Computed values

| Compound | System | Functional | Remark | Result |
|---|---|---|---|---|
| dried amorphous SiO2, with strained, exposed Si and 1.4 free OH per nm² | reaction O-H* + Hf(MeCp)2Me(OMe) → O-Hf(MeCp)2(OMe)* + CH4 (Hf(MeCp)2Me(OMe) = methoxo(methyl)bis(methylcyclopentadienyl)hafnium), 1.45 nm² cell | r²SCAN+rVV10 | one patch of a glass that a learned potential made; the slab has a lower form | dTS(H–C) of the bond formed in the reaction 1.60 Å; dTS(Hf–O) of the bond formed in the reaction 2.39 Å; dTS(O–H) of the bond cleaved in the reaction 1.04 Å; dTS(Hf–C) of the bond cleaved in the reaction 2.50 Å; lower bound for the imaginary normal-mode frequency of the first-order saddle point 197 cm⁻¹ |
| model of the native oxide film on cobalt, wurtzite CoO(0001) with bridging OH at a surface density of 5.7 nm⁻² | reaction O-H* + Ru(PhEt)(Et-chd) → O-Ru(PhEt)(Et-chd·H)* (Ru(PhEt)(Et-chd) = (1-ethyl-1,4-cyclohexadiene)(ethylbenzene)ruthenium), simulation cell cross-section 1.40 nm² | r²SCAN+rVV10 | crowded by its periodic images | dTS(H–C) of the bond formed in the reaction 1.13 Å; dTS(Ru–O) of the bond formed in the reaction 3.04 Å; dTS(O–H) of the bond cleaved in the reaction 1.90 Å; lower bound for the imaginary normal-mode frequency of the first-order saddle point 216 cm⁻¹ |
| a-Al2O3 (7.2 OH/nm²) bearing O-Ru(C6H6)(chd·H)* formed by O-H* + Ru(C6H6)(chd) → O-Ru(C6H6)(chd·H)* | reaction Ru(C6H6)(chd·H)* + H2 → RuH(C6H6)* + chd·H2, simulation cell cross-section 1.11 nm² | r²SCAN+rVV10 | one patch of a glass that a learned potential made; the slab has a lower form | dTS(H–C) of the bond formed in the reaction 1.72 Å; dTS(Ru–H) of the bond formed in the reaction 1.55 Å; transition-state distance of the cleaved H-H bond 1.83 Å; lower bound for the imaginary normal-mode frequency of the first-order saddle point 286 cm⁻¹ |